Mg2Ni3O8 [C2/m, #12], substitutional nitrogen impurity at the oxygen site (next to 1 Mg and 2 Ni), 1-in-16 replacement
functional: r²SCAN
energy of substitution: 3.44 eV

Li2BaCaP2 [P-3m1, #164], substitutional strontium impurity at the barium site, 1-in-4 replacement
functional: HSE06
energy of substitution: 0.00 eV

MgZr6Sn [P-6m2, #187], substitutional tantalum impurity at the zirconium site (site 1 of 2), 1-in-18 replacement
functional: r²SCAN
energy of substitution: 0.68 eV

ZrSnS2Te2, substitutional bromine impurity at the sulfur site (next to 2 Sn and 1 Zr) in a sheet, 1-in-12 replacement
functional: SevenNet-0 (machine-learned potential)
energy of substitution: -0.55 eV

LaZnSi [P63/mmc, #194], substitutional indium impurity at the silicon site, 1-in-12 replacement
functional: vdW-DF3-opt2
remark: doubtful: it includes the strain energy of another functional's geometry
energy of substitution: 1.00 eV

Pt2B [P63/mmc, #194], substitutional ruthenium impurity at the platinum site, 1-in-16 replacement
functional: r²SCAN
energy of substitution: 0.38 eV

Zr10FeSb5 [C2, #5], substitutional titanium impurity at the zirconium site (6-fold site), 1-in-20 replacement
functional: GGA-PBEsol
energy of substitution: 0.03 eV

Pb2SnSe2Te [P-3m1], I substituting for Te, 1 in 4
functional: mBEEF
energy of substitution: 0.36 eV